Q: What does DFT (PBE) give for La2NiO4 (space group I4/mmm) (at 2 GPa)?
A: The electronic density of states near the Fermi level (within about 0.2 eV) is 0.448 states/eV per atom, the DOS spin polarization near EF is -75.56 % and the maximum atom-resolved spin moment is 0.849 μ_B.
Measurements on La2NiO4 (phase not stated) at ambient pressure find an ordered moment of 1.68 μB (for Ni, neutron diffraction).

Task: estimate the DFT (PBEsol) result for Sr2HfSnSe6 (space group No. 123) (at a pressure of 2.5 GPa).
Answer: electronic density of states near the Fermi level (within about 0.2 eV) 0.351 states/eV per atom

Task: estimate the DFT (PBEsol) result for NbBGe2 (space group No. 160).
Answer: electronic density of states near the Fermi level (within about 0.2 eV) 0.324 states/eV per atom and average Fermi velocity 6.645 10⁵ m/s

Q: What does DFT (PBE) give for Sn6PbSi3 (space group No. 8) (uniaxial [100] strain of -3%)?
A: The electronic density of states near the Fermi level (within about 0.2 eV) is 0.039 states/eV per atom.

Task: estimate the DFT (r2SCAN) result for CoB (space group No. 63).
Answer: electronic density of states near the Fermi level (within about 0.2 eV) 0.318 states/eV per atom and average Fermi velocity 3.367 10⁵ m/s

Q: What does DFT (PBEsol) give for RuNiAl2 (space group No. 123) (under biaxial strain of +1.6% in the (001) plane)?
A: The electronic density of states near the Fermi level (within about 0.2 eV) is 0.347 states/eV per atom, the average Fermi velocity is 5.309 10⁵ m/s, the E_strain is 6.628 meV atom⁻¹ and the average of the two in-plane principal stresses (tension taken as positive) is 5.242 GPa.

Task: estimate the DFT (r2SCAN) result for a 2D slab of TiOBr.
Answer: electronic density of states near the Fermi level (within about 0.2 eV) 0.499 states/eV per atom

Q: What does DFT (PBEsol) give for Pd6Ge2Si (space group No. 174) (under biaxial strain of +1.5% in the (0001) plane)?
A: The electronic density of states near the Fermi level (within about 0.2 eV) is 0.211 states/eV per atom.

Task: estimate the RPBE result for KBiNb2O6 (space group No. 123) (at a pressure of 2.5 GPa).
Answer: electronic density of states near the Fermi level (within about 0.2 eV) 0.421 states/eV per atom

Task: estimate the DFT (r2SCAN) result for Ni3Si (space group No. 221) ((111) plane strained biaxially by +3.6%, remaining dimensions unchanged) (remark: doubtful).
Answer: electronic density of states near the Fermi level (within about 0.2 eV) 0.459 states/eV per atom

Task: estimate the DFT-LDA result for A15 Ta3Sn (under biaxial strain of +1.2% in the (001) plane).
Answer: electronic density of states near the Fermi level (within about 0.2 eV) 1.139 states/eV per atom

Task: estimate the WC result for CaBe2Ge2 (space group No. 129).
Answer: electronic density of states near the Fermi level (within about 0.2 eV) 0.156 states/eV per atom